DFT results

scalar-relativistic ωB97M-V predicts that an isolated pair of neutral Ca and Mn atoms (lowest electronic state found, spin-unrestricted) (remark: unlike r2SCAN's) has a number of unpaired electrons (n_α − n_β) at r = 1.4 Å of 3 and a number of unpaired electrons (n_α − n_β) at r = 2.2 Å of 5.

rev-vdW-DF2 gives the CH3NCHO adsorbate on Cu(111) a total net Bader charge summed over the adsorbate atoms of -0.55 e, an adsorption-induced work function shift Δφ for a surface area of 0.9 nm² per adsorbate of -0.56 eV and a highest harmonic wavenumber of the adsorbate of 2979 cm⁻¹.

a mean-field microkinetic model on optB88-vdW//rev-vdW-DF2 (worse than guessing on published processes) gives thermal ALD of Ni2Si on Ni-terminated δ-Ni2Si(100) (axes b < a < c) from Ni(iPr-amd)2, then SiH4 (doses: 10 Pa for 2 s then 100 Pa for 10 s, with 5 s purges, iPr-amd: N,N'-diisopropylacetamidinate) (remark: this model missed its lab check; growth from the precursor alone may be false; the model has no sink for the precursor's carbon, so any that stays limits growth; saturation is unsure, as dense layers rebuild the surface; unlimited, CVD-like growth from an endless supply of gas, off the film's composition, with solid C favoured) a net Ni gain per ALD cycle at a substrate temperature of 100 °C of 0.21 atoms/nm², a net Si gain per ALD cycle at a substrate temperature of 100 °C of 0.42 atoms/nm², a net Ni gain per ALD cycle at a substrate temperature of 400 °C of 2000 atoms/nm² and a net Si gain per ALD cycle at a substrate temperature of 400 °C of 4000 atoms/nm².

transition-state theory on r²SCAN+rVV10 (no better than guessing on published processes) predicts that the initial uptake of MoO2Cl2 after the inhibitor (diethylamino)trimethylsilane (100 Pa; a full layer wherever it stays) on clean Mo(110) surface versus an a-SiO2 surface with 4.1 OH groups per nm² (precursor partial pressure 10 Pa) (remark: this method missed its lab check on sticking probabilities; first steps on ideal surfaces, not a film's selectivity; one patch of a glass that a learned potential made; the slab has a lower form; this approach missed its lab check on selectivity; uptake on Mo(110) is rough) has a log10 of the relative uptake rate on Mo(110) versus SiO2 at 250 °C of 11.7.

r²SCAN on r²SCAN+rVV10 geometries predicts that an N atom (in C7H11HfN; bonded to 2 C and Hf; accepting an H bond from O) of the adsorbed product of the step O-H* + O-Hf(C5H5)(NMe2)2* → (O)2Hf(C5H5)(NMe2)* + HNMe2 (earlier: HfCp(NMe2)3 binds at O-H and loses NMe2 as HNMe2) on amorphous SiO2 with 4.1 OH per nm² (coverage 0.69 per nm²) (remark: one small patch, and a learned potential made the glass; the surface is metastable, as it has a lower form; the product may have lower forms) has an initial-state Bader charge of N (no core hole) of -1.28 e, an atoms-in-molecules (AIM) charge on N with the core vacancy present and its charge counted of -1.20 e and an adsorbate Bader electron gain in the core-hole state (overstates charge transfer) of 0.17.

ωB97X-D3(BJ) gives gaseous SnOF2⁻ (doublet, anion of: difluorooxotin) a harm. freq. (mode 1/6, ascending) of 139 cm⁻¹, a harm. freq. (mode 2/6, ascending) of 160 cm⁻¹, a harm. freq. (mode 3/6, ascending) of 179 cm⁻¹, a harm. freq. (mode 4/6, ascending) of 496 cm⁻¹, a harm. freq. (mode 5/6, ascending) of 508 cm⁻¹ and a harm. freq. (mode 6/6, ascending) of 570 cm⁻¹.

r²SCAN+rVV10 predicts that Be and Zr co-doped wurtzite AlN (12.5% and 12.5% of cation sites, respectively) (zero stress, one Al36Be6Zr6N48 special quasirandom structure (SQS)) (remark: linear only in small strains) has a v_L along c at constant D of 8.40 km s⁻¹.

RPBE//r²SCAN+rVV10 predicts that the reaction NMe2* + H* → HNMe2 (ligand's removal by adsorbed hydrogen; following HNMe2 → NMe2* + H*) on uncovered Rh(111) surface (0.99 nm² supercell) (remark: not checked against measurements; its electronic state is in doubt; r2SCAN+rVV10's magnetism here may be an artefact) has a ΔE_rxn (separated products) of 0.01 eV, a surface reaction energy excluding product desorption of -0.37 eV and an E_des (product) of 0.38 eV.

PBEsol + Landauer transport gives the interface formed by two C54-structured TiSi2 (001) surfaces separated by a layer of fluorine (11.9 atoms/nm²) (order: bottom to top, close-packed rows: parallel, axis convention: a < b < c) (remark: the same calculation in r2SCAN missed its lab check on sharp joins of pure metals; an idealized interface; a lower structure may exist) an ASR (area-specific resistance) of 13.6 fΩ m², a mean electron reflectance of 88.0 % and a ballistic Landauer conductance per unit area of 0.06452 ×10¹⁵ S/m².

r²SCAN+rVV10 predicts that Cu2 cluster adsorbed on monolayer WSe2 (lowest-energy non-flat-lying structure) has a smallest Cu-Cu separation within the cluster of 2.22 angstrom, a nearest-neighbor distance to a surface Se atom of 2.38 angstrom, an overall charge state of the cluster from Bader charge analysis of 0.07 e, a Hirshfeld-partitioned net spin moment on the supported cluster of 0.0 μ_B and a cluster/support interaction energy with the isolated cluster kept at its adsorbed geometry (positive for attraction) of 1.44 eV.

CCSD(T)//ωB97X-D3(BJ) predicts that the reaction InOBr(g) + e⁻ → InO⁻(g) + Br(g) (remark: not checked against measurements) has a thermodynamic threshold energy at 0 K of 0.41 eV.

r²SCAN+rVV10 predicts that the 3-cation-layer free-standing (0001) slab of hexagonal wurtzite GaN (P63mc) (bare, faces named by its polarization as cut) (remark: not checked against measurements; the film left that phase as it relaxed, and what it became depends on the search; the k-mesh can miss a band edge) has an ionisation potential at the positive polar surface of 5.60 eV, an ionization potential of the negatively polarized surface of 5.59 eV, an electron affinity (positive polarization face) of 2.78 eV, an EA (negative polar face) of 2.78 eV and a calculated energy gap (counting any surface states) of 2.81 eV.

rev-vdW-DF2 gives PH3* → PH2* + H* on Co/Si-terminated CoSi(100) (remark: this method missed its lab check; the saddle is mainly another motion than the bond's breaking) a forward barrier E_a,fwd, referenced to the adsorbed reactant of 0.84 eV and a TS energy vs. gas-phase reactant of -0.82 eV.

CCSD(T)//PBE0-D3(BJ) predicts that the gas-phase reaction HfBr4 + NH3 → HfBr3(NH2) + HBr (remark: not checked against measurements; the barrier from the reactants' complex may be much higher) has a Δ‡H (one step, 298 K, from separated reactants) of 76.1 kJ mol⁻¹.

ωB97M(2) with measured sublimation enthalpies and rev-vdW-DF2's formation energy of the solid predicts that the process that consumes Ni(PF3)4(g), 2 SiHCl3(g) and 2 H2(g) to deposit NiSi2(s) and evolve 4 PF3(g) and 6 HCl(g) (remark: the same calculation in ωB97M-V missed its lab check) has a heat of reaction at 298 K (ΔH) of 7.09 eV.

detailed balance with unit sticking on r²SCAN+rVV10//rev-vdW-DF2 gives the MoO2Cl adsorbate on Mo(321) (remark: the same calculation in rev-vdW-DF2 missed its lab check on binding energies) a desorption rate constant at 200 °C, log10(k/s⁻¹) of -56.1, a desorption rate constant at 300 °C, log10(k/s⁻¹) of -43.0 and a desorption rate constant at 400 °C, log10(k/s⁻¹) of -33.8.

r2SCAN gives an O atom (bonded to 1 In, 1 Ga and 1 Zn at 1.83 to 2.18 Å) in non-crystalline InGaZnO4 formed by cooling at 270 kelvin per picosecond (quenched structure 3, no defects) (remark: such values missed their lab check; a learned potential made the glass) a C_Q(¹⁷O) of -4.37 MHz and an asymmetry parameter η of the electric field gradient tensor of 0.86.

r2SCAN gives an O atom (bonded to 1 In, 1 Ga and 1 Zn; 3.20 Å from the defect) at interstitial H (charge +1; as a hydroxyl; nearest metals Zn at 2.3 Å, Zn at 2.4 Å, Ga at 2.5 Å, In at 2.9 Å and In at 2.9 Å) in a-InGaZnO (In:Ga:Zn = 2:1:3) (remark: such values missed their lab check; a learned potential made the glass) a C_Q(¹⁷O) of 5.69 MHz and an asymmetry parameter η of the electric field gradient tensor of 0.14.

HSE06 on r²SCAN geometries predicts that an O atom (bonded to 1 In, 2 Ga and 1 Zn; 3.54 Å from the defect) at an O vacancy holding two H (charge 0; as two H on metals; the missing O was bonded to 1 Ga and 3 Zn; nearest metals Ga at 1.8 Å, Zn at 2.0 Å, Zn at 2.2 Å, Zn at 2.2 Å and Ga at 3.0 Å) in amorphous In-Ga-Zn oxide (In:Ga:Zn = 1:3:2) (remark: such values missed their lab check; a learned potential made the glass) has a C_Q(¹⁷O) of 4.44 MHz.

harmonic transition-state theory on RPBE//rev-vdW-DF2 gives the reaction C2H5* → C2H4* + H* on Al-terminated θ-CuAl2(001) precovered with 10.9 N per nm² (1.46 nm² cell) (remark: the surface itself rearranges; may include a further rebuilding of the surface) a log10(k_1/s⁻¹), forward step, T = 200 °C of -3.9, a log10(k_1/s⁻¹), forward step, T = 300 °C of -1.0, a log10(k_1/s⁻¹), forward step, T = 400 °C of 1.0 and a log10 of the reverse rate constant in s⁻¹ at 300 °C, per site at unit coverages of 11.0.

r²SCAN+rVV10 gives the reaction N-SiCl3* + H → N-SiCl2* + HCl (ligand's removal by a hydrogen atom; following N-H* + SiCl4 → N-SiCl3* + HCl; the grafted Si is bonded to one NH of the surface) on β-Si3N4 (0001) surface with NH2 and NH densities of 6.0 and 6.0 nm⁻², respectively (1.50 nm² supercell) a zero-point correction to E_a from the adsorbed state of 0.03 eV, a ZPE correction to the apparent activation barrier, measured from the separated reactants of 0.06 eV, a zero-point energy correction to the adsorption energy before reaction of 0.04 eV and a ΔZPE of reaction (separated reactants → separated products) of 0.12 eV.

RPBE on rescaled r²SCAN geometries predicts that a free-standing (110) slab, 0.45 nm thick, of TiN (titanium nitride) in Fm-3m (3 atomic layers thick, [1-10] transport direction, T = 300 K) (remark: not checked against measurements) has a G_ball/W of 5.39 G₀/nm, a ballistic conductance normalised to cross-sectional area of 0.922 ×10¹⁵ S/m², a Sharvin conductance per unit area relative to the bulk value of 0.749 and a relative conductivity σ/σ_bulk (constant-τ approximation, same τ for both) of 0.468.

transition-state theory on r²SCAN+rVV10 predicts that bis(tert-butylimido)bis(dimethylamido)molybdenum adsorbed on a full inhibitor layer of aniline (bound by aniline + OH* → C6H6N* + H2O; 4.5 per nm²) on a-Al2O3 slab with 7.2 surface OH per nm² (surface cell area 1.11 nm²) (remark: not checked against measurements; crowded by its periodic images; one patch of a glass that a learned potential made; the slab has a lower form; with estimated vibrations) has a lg(k_des/s⁻¹), molecular desorption, T = 150 °C of 11.4.

PBEsol ΔSCF on r²SCAN+rVV10 geometries predicts that a C atom (in C3H9Si; bonded to 3 H and Si, and to Ru of the surface; one of 2 alike) of reacted SiMe3Cl (split into C3H9Si (on Ru) and Cl (on Ru)) on Ru(0001) (clean surface) (coverage 0.99 × 10¹⁴ cm⁻²) (remark: its lab check passed, but had no case like this; other products may be lower) has a C 1s BE (vs. E_F, one-point calibration to experiment) of 283.64 eV.